Q: What does r2SCAN give for Ni1 Si16 Zr15 (Cm)?
A: The bulk modulus is 139 GPa.

Task: estimate the r²SCAN+rVV10 result for In4Se3S (P63mc).
Answer: bulk modulus 29 GPa

Q: What does r²SCAN+rVV10 give for Ba1 Rh1 Sn4 (Cmcm)?
A: The bulk modulus is 66 GPa.

Q: What does r2SCAN give for Dy1 In1 Pt1 (Pnma)?
A: The bulk modulus is 111 GPa.